First-principles data

Task: estimate the HSE06 on r²SCAN geometries result for an O atom (bonded to 2 Ga and 1 Zn; 3.23 Å from the defect) at an O vacancy (charge 0; the missing O was bonded to 2 In, 1 Ga and 1 Zn; nearest metals In at 1.9 Å, Zn at 2.0 Å, Ga at 2.0 Å, In at 2.1 Å and Zn at 3.3 Å) in amorphous InGaZnO$_4$ (remark: such values missed their lab check; a learned potential made the glass).
Answer: ¹⁷O quadrupole coupling C_Q (eQV_zz/h) 4.49 MHz